{"compound": "Zr4LiAg intermetallic", "space_group": "P4/mmm", "method": "r2SCAN meta-GGA", "density of electronic states g(E) within roughly 0.4 eV on either side of the Fermi level [states/eV per atom]": 0.764, "highest zone-center phonon frequency of the computed cell [1/cm]": 375.2}
{"compound": "sodium magnesium gallium oxide (NaMg2GaO4)", "space_group": "I-42m", "method": "r2SCAN meta-GGA", "remark": "doubtful", "harmonic mean of the directional hole effective masses [m_0]": 6.952}
{"compound": "silicon monotelluride", "space_group": "Cmc21", "method": "r2SCAN+D3(BJ)", "a [Å]": 3.832, "unit cell dimension b [Å]": 14.73, "unit cell dimension c [Å]": 4.059, "D_calc [g/cm3]": 4.515, "average nearest-neighbor distance [Å]": 2.449, "minimum distance from Si to its nearest neighbors [Å]": 2.365}
{"compound": "ordered Ti0.5Zr0.5Cu", "space_group": "P4mm", "method": "HSE06 hybrid DFT", "remark": "without LO-TO splitting", "ω_max(Γ) [1/cm]": 276}
{"compound": "chalcopyrite zinc tin nitride", "system": "biaxially strained by +0.5% in the (001) plane", "method": "HSE06 hybrid DFT", "lowest optical-branch frequency at the BZ center (negative for an imaginary mode) [1/cm]": 148.0}
{"compound": "WTiRuNi intermetallic", "space_group": "Pmmm", "method": "PET-OMat-S (machine-learned potential)", "bulk modulus B_0 [GPa]": 217}
{"compound": "ZrHf2SSe5", "space_group": "P3m1", "method": "r2SCAN+rVV10", "harmonic mean of the directional hole effective masses [m_0]": 0.284}
{"compound": "SrCu3Si2", "space_group": "P6/mmm", "method": "DFT (PBEsol)", "intrinsic resistivity at 300 K [μΩ cm]": 16.4}
{"compound": "ZrNb2CN2", "space_group": "I4/mmm", "method": "DFT (PBEsol)", "resistivity–mean free path product in the basal plane [10⁻¹⁶ Ω m²]": 5.928, "(ρλ)_c [10⁻¹⁶ Ω m²]": 13.81, "ν_H": 0.267, "aggregate compressional wave velocity V_P [km s⁻¹]": 8.062, "transverse sound velocity v_t of the polycrystalline aggregate [km s⁻¹]": 4.549, "Debye temperature from elastic constants [K]": 673.9}
{"compound": "KNaCdS2", "space_group": "P2/c", "system": "on the lattice of KAgCdS2", "method": "HSE06 hybrid DFT", "calculated electronic band gap [eV]": 2.43}
{"compound": "MgCd2BeSSe3", "space_group": "Pm", "method": "PET-OMAD-S (machine-learned potential)", "bulk modulus B_0 [GPa]": 54}
{"compound": "BaTiAs2O8", "space_group": "P-3", "method": "DFT (PBEsol)", "mean atomic volume [Å^3/atom]": 14.3}
{"compound": "Zn2SiTe4", "space_group": "I-42m", "method": "r2SCAN meta-GGA", "static dielectric constant κ": 10.4}
{"compound": "Ba3As2P4N8O6", "space_group": "P-1", "method": "DFT (PBEsol)", "remark": "doubtful", "harmonic mean of the directional hole effective masses [m_0]": 1.592}
{"compound": "LaPdAg2 intermetallic", "space_group": "R3m", "method": "r2SCAN meta-GGA", "remark": "without LO-TO splitting", "ω_max(Γ) [1/cm]": 168}
{"compound": "B2PSb", "space_group": "R3m", "method": "r2SCAN meta-GGA", "mean atomic volume [Å^3/atom]": 14.9}
{"compound": "BiSb3S4Te2", "space_group": "Cm", "method": "r2SCAN+D3(BJ)", "remark": "without LO-TO splitting", "ω_max(Γ) [1/cm]": 263}
{"compound": "cesium gold sulfide (CsAuS)", "space_group": "Cmcm", "method": "DFT (PBEsol)", "calculated smallest direct gap [eV]": 1.904}
{"compound": "Ag2Hf2NbPO10", "space_group": "C2", "method": "r2SCAN meta-GGA", "avg. distance from P to its 4 NNs [Å]": 1.546, "avg. distance from Nb to its 4 NNs [Å]": 1.839}
{"compound": "B3GaN4", "space_group": "P3m1", "method": "WC", "calculated electronic band gap [eV]": 3.11}
{"compound": "chalcopyrite zinc germanium phosphide", "space_group": "I-42d", "system": "biaxially strained by -0.5% in the (001) plane", "method": "r2SCAN meta-GGA", "lowest optical-branch frequency at the BZ center (negative for an imaginary mode) [1/cm]": 101.4, "average high-frequency dielectric constant": 10.55, "zero-frequency electronic refractive index (directional average)": 3.248, "observed": "unstrained ZnGeP2 (chalcopyrite, I-42d): electronic permittivity 10.07, refractive index 3.09"}
{"compound": "HfZrSn intermetallic", "space_group": "I4mm", "system": "in the HfNbSn lattice", "method": "r2SCAN meta-GGA", "phonon-limited basal-plane resistivity at 300 K [μΩ cm]": 45.60, "c-axis resistivity due to electron-phonon scattering at 300 K [μΩ cm]": 22.89, "electron-phonon coupling strength λ": 0.204, "electron mean free path at 300 K [nm]": 10.81}
{"compound": "YCu4Ga intermetallic", "space_group": "Cmmm", "method": "PET-OMAD-S (machine-learned potential)", "modulus of rigidity (Hill average) [GPa]": 49.81, "isotropic Young's modulus in the Voigt–Reuss–Hill (VRH) scheme [GPa]": 130.1, "ν_H": 0.305, "aggregate compressional wave velocity V_P [km s⁻¹]": 4.784, "transverse sound velocity v_t of the polycrystalline aggregate [km s⁻¹]": 2.532, "Debye temperature from elastic constants [K]": 343.9}
{"compound": "YRu2SiP", "space_group": "I4mm", "method": "DFT (PBEsol)", "remark": "without LO-TO splitting", "ω_max(Γ) [1/cm]": 433}
{"compound": "BaPdAgGa intermetallic", "space_group": "R3m", "method": "r2SCAN meta-GGA", "D_calc [g/cm3]": 6.976, "average nearest-neighbor distance [Å]": 2.815, "a [Å]": 4.524, "unit cell dimension c [Å]": 16.98, "mean Ag-site bond distance (CN = 6) [Å]": 2.752}
{"compound": "Zr4PdAu intermetallic", "space_group": "P4/mmm", "method": "r2SCAN+D3(BJ)", "ΔE_f [eV per atom]": -0.49}
{"compound": "barium strontium molybdenum oxide (BaSrMo2O8)", "space_group": "I-4m2", "method": "WC", "remark": "doubtful", "harmonic mean of the directional hole effective masses [m_0]": 2.442}
{"compound": "ScIr2Ga intermetallic", "space_group": "Fm-3m", "system": "biaxially strained by +2% in the (110) plane", "method": "r2SCAN meta-GGA", "remark": "without LO-TO splitting", "ω_max(Γ) [1/cm]": 289}
{"compound": "tin cobalt germanide (SnCoGe)", "space_group": "F-43m", "method": "DFT (PBEsol)", "remark": "without LO-TO splitting", "ω_max(Γ) [1/cm]": 205}
{"compound": "V2Rh intermetallic", "space_group": "Fd-3m", "system": "in the Fe2Rh lattice", "method": "r2SCAN meta-GGA", "remark": "doubtful; without LO-TO splitting", "ω_max(Γ) [1/cm]": 507}
{"compound": "BaGa3In intermetallic", "space_group": "I4mm", "method": "MS2", "ΔE_f [eV per atom]": -0.45}
{"compound": "RuTiAl intermetallic", "space_group": "I4mm", "method": "SevenNet-l3i5 (machine-learned potential)", "bulk modulus B_0 [GPa]": 155}